LiScO2 (I41/amd), F on O's site by r2SCAN with HSE06 band edges (remark: further charges may be stable) → zero phonon line (hole capture at charge 0) 5.34 eV, relaxation energy (hole capture at charge 0) 0.89 eV, mean phonon energy (hole capture at charge 0) 68 meV, lower bound on the Huang Rhys factor (hole capture at charge 0) 13.1, classical barrier to nonradiative capture (hole capture at charge 0) 5.57 eV, emission peak if radiative (hole capture at charge 0) 4.45 eV
SrAl2S4 (Fddd), Mg on Al's site, site 32h at 0.08 0.3 0.25 by r2SCAN with HSE06 band edges (remark: further charges may be stable) → zero phonon line (electron capture at charge 0) 3.73 eV, relaxation energy (electron capture at charge 0) 0.84 eV, mean phonon energy (electron capture at charge 0) 34 meV, lower bound on the Huang Rhys factor (electron capture at charge 0) 24.9, classical barrier to nonradiative capture (electron capture at charge 0) 2.51 eV, emission peak if radiative (electron capture at charge 0) 2.90 eV
chalcopyrite BeGeP2, Ge vacancy by r2SCAN with HSE06 band edges (remark: further charges may be stable) → zero phonon line (electron capture at charge +1) 1.21 eV, relaxation energy (electron capture at charge +1) 0.42 eV, mean phonon energy (electron capture at charge +1) 29 meV, lower bound on the Huang Rhys factor (electron capture at charge +1) 14.6, classical barrier to nonradiative capture (electron capture at charge +1) 0.38 eV, emission peak if radiative (electron capture at charge +1) 0.79 eV
monoclinic NbS3 (P21/c), F-on-S substitution, at (0.13, 0.07, 0.92) on a 4e lattice site by r2SCAN+rVV10 with HSE06 band edges (remark: further charges may be stable) → zero phonon line (hole capture at charge -1) 0.79 eV, relaxation energy (hole capture at charge -1) 0.25 eV, mean phonon energy (hole capture at charge -1) 30 meV, lower bound on the Huang Rhys factor (hole capture at charge -1) 8.2, classical barrier to nonradiative capture (hole capture at charge -1) 0.30 eV, emission peak if radiative (hole capture at charge -1) 0.54 eV
orthorhombic CaAl4S7 (Pmn21), Tb-on-Ca substitution by r2SCAN with HSE06 band edges → zero phonon line (hole capture at charge 0) 3.55 eV, relaxation energy (hole capture at charge 0) 0.28 eV, mean phonon energy (hole capture at charge 0) 44 meV, lower bound on the Huang Rhys factor (hole capture at charge 0) 6.3, classical barrier to nonradiative capture (hole capture at charge 0) 9.68 eV, emission peak if radiative (hole capture at charge 0) 3.27 eV
rhombohedral Sr2Ca(BO3)2 (R-3m), Be-on-B substitution by r2SCAN with HSE06 band edges (remark: further charges may be stable; The perfect crystal gains by a distortion that a defect or a carrier set off in another calculation, so it is probably unstable at 0 K, and these numbers are for the undistorted form) → zero phonon line (electron capture at charge 0) 3.92 eV, relaxation energy (electron capture at charge 0) 1.54 eV, mean phonon energy (electron capture at charge 0) 66 meV, lower bound on the Huang Rhys factor (electron capture at charge 0) 23.5, classical barrier to nonradiative capture (electron capture at charge 0) 0.91 eV, emission peak if radiative (electron capture at charge 0) 2.37 eV
stannite Cu2ZnSiTe4 (I-42m), P on Si's site by HSE06 → zero phonon line (electron capture at charge +1) 0.68 eV, relaxation energy (electron capture at charge +1) 0.16 eV, mean phonon energy (electron capture at charge +1) 19 meV, lower bound on the Huang Rhys factor (electron capture at charge +1) 8.6, classical barrier to nonradiative capture (electron capture at charge +1) 0.43 eV, emission peak if radiative (electron capture at charge +1) 0.52 eV
tetragonal LaVO4 (I41/amd), interstitial V by r2SCAN with HSE06 band edges → zero phonon line (electron capture at charge +4) 2.73 eV, relaxation energy (electron capture at charge +4) 0.22 eV, emission peak if radiative (electron capture at charge +4) 2.51 eV, emission width at 300 K (electron capture at charge +4) 0.25 eV
wurtzite-derived Mg2PN3, Cu-on-Mg substitution by r2SCAN with HSE06 band edges → zero phonon line (electron capture at charge 0) 3.27 eV, relaxation energy (electron capture at charge 0) 0.73 eV, mean phonon energy (electron capture at charge 0) 72 meV, lower bound on the Huang Rhys factor (electron capture at charge 0) 10.2, classical barrier to nonradiative capture (electron capture at charge 0) 2.22 eV, emission peak if radiative (electron capture at charge 0) 2.55 eV
monoclinic Ag4CdSi2S7 (Cc), S antisite on the Cd site by r2SCAN with HSE06 band edges (remark: further charges may be stable) → zero phonon line (electron capture at charge -1) 0.97 eV, relaxation energy (electron capture at charge -1) 0.36 eV, mean phonon energy (electron capture at charge -1) 41 meV, classical barrier to nonradiative capture (electron capture at charge -1) 0.25 eV, emission peak if radiative (electron capture at charge -1) 0.60 eV, emission width at 300 K (electron capture at charge -1) 0.35 eV
trigonal SrAs2O6 (P-31m), As self-interstitial by r2SCAN with HSE06 band edges → zero phonon line (hole capture at charge +2) 3.09 eV, relaxation energy (hole capture at charge +2) 1.84 eV, mean phonon energy (hole capture at charge +2) 43 meV, lower bound on the Huang Rhys factor (hole capture at charge +2) 42.5, classical barrier to nonradiative capture (hole capture at charge +2) 0.22 eV, emission peak if radiative (hole capture at charge +2) 1.26 eV
monoclinic Ba2WO3F4 (Cc), Ba vacancy, Wyck. 4a, frac. coords. 0 0.12 0 by r2SCAN with HSE06 band edges → zero phonon line (electron capture at charge -1) 3.45 eV, relaxation energy (electron capture at charge -1) 1.64 eV, mean phonon energy (electron capture at charge -1) 62 meV, lower bound on the Huang Rhys factor (electron capture at charge -1) 26.6, classical barrier to nonradiative capture (electron capture at charge -1) 0.49 eV, emission peak if radiative (electron capture at charge -1) 1.80 eV